DFT results

RPBE gives a substitutional rhenium dopant in hexagonal close-packed elemental ruthenium (remark: the same calculation in PBEsol missed its lab check) a relaxation volume of 1.0 Å³, a slope of the formation energy with tensile biaxial strain in the (001) plane of -25 meV/% and a slope of the formation energy with tensile strain under uniaxial stress along [100] of -9 meV/%.
r2SCAN meta-GGA gives a substitutional palladium dopant in copper [Fm$\bar{3}$m, no. 225] a relaxation volume (216-site supercell) of 4.3 Å³, a distance from the defect atom to the nearest Cu atom of 2.57 Å and a Bader charge of the Pd defect atom of -0.42 e.
r2SCAN meta-GGA predicts that a substitutional iridium impurity at the cobalt site in cobalt disilicide [Fm$\bar{3}$m, no. 225] has a relaxation volume (192-site supercell) of 8.3 Å³, a distance from the defect atom to the nearest Si atom of 2.43 Å and a Bader charge of the Ir defect atom of -2.65 e.
HSE06 hybrid DFT predicts that the osmium interstitial in diamond cubic elemental silicon (ground-state structure at each charge state q) has a relaxation volume (charge -1, Fermi level at the valence band top) of -1.5 Å³, a relaxation volume (charge -1, Fermi level at the conduction band bottom) of 1.4 Å³, a slope of the formation energy with tensile biaxial strain in the (001) plane (charge -1, Fermi level at the valence band top, minimum over orientations) of 6 meV/%, a slope of the formation energy with tensile biaxial strain in the (001) plane (charge -1, Fermi level at the valence band top, maximum over orientations) of 14 meV/%, a slope of the formation energy with tensile strain under uniaxial stress along [110] (charge -1, Fermi level at the valence band top, minimum over orientations) of 3 meV/% and a slope of the formation energy with tensile strain under uniaxial stress along [110] (charge -1, Fermi level at the valence band top, maximum over orientations) of 7 meV/%.